First-principles data

- Sc3BN in R-3m: r2SCAN rigidity modulus 59 GPa, Young's modulus 150 GPa
- ordered Ge₀.₇₅Si₀.₂₅O₂ in Immm, no. 71: evGW0 from r2SCAN smallest direct gap from eigenvalue self-consistent GW0 5.51 eV
- BaS₈ in C2, no. 5: HSE06 calculated smallest direct gap 2.74 eV, calculated SOC-corrected band gap 2.43 eV
- CaIrO3-type Al2O3 in Cmcm, (110) surface: r2SCAN (remark: perhaps lowered by a distortion) E_surf 0.83 J/m2 [measured: Al2O3 (phase not stated): mean surface energy = 0.905 J/m² (polycrystal)]
- sulvanite-type Cu₃TaSe₄, temperature: 900, bands: hse06, carriers: electrons, doping: 19: strained cells' stresses (r2SCAN) P-wave modulus (AMSET input) 70 GPa
- NaSrCaGeN₃ in C2/m, no. 12, (20-1) slab: r2SCAN E_surf 0.93 J/m2
- CdSnP₂ chalcopyrite: HSE06 net magnetization 0.00 μB per atom
- HgSb₂S₄ in C2/m, no. 12: DD-r2SCANH with spin-orbit coupling smallest vertical gap relative to the band gap Eg, both from DD-r2SCANH 0.02 eV